Y2La3CaSe6 (C2/m, No. 12); r2SCAN+rVV10; EFG Vzz (Ca) -0.18 ×10²¹ V/m²; asymmetry parameter of the electric field gradient at Ca 0.92; abs(CQ) for Ca 0.179 MHz; highest nuclear quadrupole resonance frequency of calcium 0.035 MHz; EFG Vzz (Y) 0.41 ×10²¹ V/m²; asymmetry parameter of the electric field gradient at Y 0.38
Pd3NiTi2HfAs4 (Pm, No. 6); r²SCAN; EFG Vzz (Hf) -6.43 ×10²¹ V/m²; asymmetry parameter of the electric field gradient at Hf 0.20; abs(CQ) for Hf 524 MHz; highest nuclear quadrupole resonance frequency of hafnium 112 MHz; EFG Vzz (Ni) 3.43 ×10²¹ V/m²; asymmetry parameter of the electric field gradient at Ni 0.15
La6GeP2Se3 (C2/m, No. 12); r2SCAN+rVV10; EFG Vzz (Ge) 0.70 ×10²¹ V/m²; asymmetry parameter of the electric field gradient at Ge 0.72; abs(CQ) for Ge 3.33 MHz; highest nuclear quadrupole resonance frequency of germanium 0.531 MHz; EFG Vzz (P) 0.53 ×10²¹ V/m²; asymmetry parameter of the electric field gradient at P 0.42
Pd2TiSr (P4/mmm, No. 123); r²SCAN; EFG Vzz (Sr) -12.6 ×10²¹ V/m²; asymmetry parameter of the electric field gradient at Sr 0.00; abs(CQ) for Sr 92.6 MHz; highest nuclear quadrupole resonance frequency of strontium 15.4 MHz; EFG Vzz (Ti) 2.29 ×10²¹ V/m²; asymmetry parameter of the electric field gradient at Ti 0.00